Computed values

compound; space group; theory; result
VMn2Co3; Cmmm, orthorhombic; r2SCAN; "mean atoms-in-molecules (AIM) basin volume for V 9.6 Å³; mean atoms-in-molecules (AIM) basin volume for Mn 11.1 Å³; mean atoms-in-molecules (AIM) basin volume for Co 13.2 Å³"
C15H10Cl2N2O2; P-1; r2SCAN+rVV10; "mean atoms-in-molecules (AIM) basin volume for C 10.1 Å³; mean atoms-in-molecules (AIM) basin volume for H 6.3 Å³; mean atoms-in-molecules (AIM) basin volume for O 17.3 Å³; mean atoms-in-molecules (AIM) basin volume for N 12.3 Å³; mean atoms-in-molecules (AIM) basin volume for Cl 30.0 Å³"
CaReN3; C2/c; r2SCAN; "mean atoms-in-molecules (AIM) basin volume for Ca 12.5 Å³; mean atoms-in-molecules (AIM) basin volume for Re 13.0 Å³; mean atoms-in-molecules (AIM) basin volume for N 17.3 Å³"
IrIn4S2; C2/m, monoclinic; r2SCAN+rVV10; "mean atoms-in-molecules (AIM) basin volume for Ir 25.9 Å³; mean atoms-in-molecules (AIM) basin volume for In 21.7 Å³; mean atoms-in-molecules (AIM) basin volume for S 26.6 Å³"
Er2Mo2C3; C2/m, monoclinic; r2SCAN; "mean atoms-in-molecules (AIM) basin volume for Er 14.8 Å³; mean atoms-in-molecules (AIM) basin volume for Mo 16.1 Å³; mean atoms-in-molecules (AIM) basin volume for C 13.1 Å³"
Ti2Fe2CoIrGa2; P-4m2, tetragonal; r2SCAN; "mean atoms-in-molecules (AIM) basin volume for Ti 8.9 Å³; mean atoms-in-molecules (AIM) basin volume for Fe 12.7 Å³; mean atoms-in-molecules (AIM) basin volume for Co 13.9 Å³; mean atoms-in-molecules (AIM) basin volume for Ir 19.8 Å³; mean atoms-in-molecules (AIM) basin volume for Ga 12.0 Å³"
RaV12S16; Cm, monoclinic; r2SCAN; "mean atoms-in-molecules (AIM) basin volume for Ra 32.3 Å³; mean atoms-in-molecules (AIM) basin volume for V 9.8 Å³; mean atoms-in-molecules (AIM) basin volume for S 23.0 Å³"
La2Pt3In4; Pnma, orthorhombic; r2SCAN; "mean atoms-in-molecules (AIM) basin volume for La 22.0 Å³; mean atoms-in-molecules (AIM) basin volume for Pt 27.2 Å³; mean atoms-in-molecules (AIM) basin volume for In 20.3 Å³"
VNi5Zn2; I4/mmm, tetragonal; r2SCAN; "mean atoms-in-molecules (AIM) basin volume for V 9.1 Å³; mean atoms-in-molecules (AIM) basin volume for Ni 11.6 Å³; mean atoms-in-molecules (AIM) basin volume for Zn 11.2 Å³"
Sr3AuIn3Ge2; P-62m; r2SCAN; "mean atoms-in-molecules (AIM) basin volume for Sr 19.6 Å³; mean atoms-in-molecules (AIM) basin volume for Au 30.0 Å³; mean atoms-in-molecules (AIM) basin volume for In 26.6 Å³; mean atoms-in-molecules (AIM) basin volume for Ge 33.1 Å³"
NaNbCl6; P21/c; r2SCAN+rVV10; "mean atoms-in-molecules (AIM) basin volume for Na 9.2 Å³; mean atoms-in-molecules (AIM) basin volume for Nb 10.8 Å³; mean atoms-in-molecules (AIM) basin volume for Cl 30.0 Å³"
DyRu2P2; I4/mmm, tetragonal; r2SCAN; "mean atoms-in-molecules (AIM) basin volume for Dy 15.2 Å³; mean atoms-in-molecules (AIM) basin volume for Ru 15.9 Å³; mean atoms-in-molecules (AIM) basin volume for P 15.2 Å³"